Simulation summary

formula	system	method	remark	result
the transition state for diffusion of B into the Ni-terminated δ-Ni2Si(100) surface	axes b < a < c, 1.9 B atoms/nm², between its most stable site up to 2.15 Å deep and that 2.15 to 4.3 Å deep	rev-vdW-DF2	a whole plane shifted sideways, so it may depend on the slab's size	height of B above the clean surface's top atoms -3.38 Å; distance from B to the nearest Ni 1.84 Å; distance from B to the nearest Si 2.25 Å; Bader charge of B -0.19 e
B at a subsurface interstitial site of the Si-terminated C49-TiSi$_2$(021) surface	axes a < c < b, 1.2 B atoms/nm², most stable site up to 2.37 Å deep	rev-vdW-DF2	the real surface would probably be partly covered by its own adatoms; metastable, as a structure with a displaced host atom lies lower	height of B above the clean surface's top atoms -2.70 Å; distance from B to the nearest Si 1.95 Å; distance from B to the nearest Ti 2.11 Å; Bader charge of B -1.87 e
interstitial boron just below the tungsten (110) surface	1.8 × 10¹⁴ B atoms/cm², most stable position down to a depth of 2.15 Å	rev-vdW-DF2	-	height of B above the clean surface's top atoms -0.78 Å; distance from B to the nearest W 2.00 Å; Bader charge of B -0.95 e
TiSi(210) slab with one B atom substituted at the Ti site 0.8 Å below its Si/Ti-terminated surface	b shortest, a longest axis, B relaxes away from the substitutional position	rev-vdW-DF2	-	height of B above the clean surface's top atoms -1.48 Å; displacement of B from the lattice site 1.44 Å; distance from B to the nearest Si 2.11 Å; distance from B to the nearest Ti 2.19 Å; Bader charge of B -1.31 e; largest displacement of a host atom 0.32 Å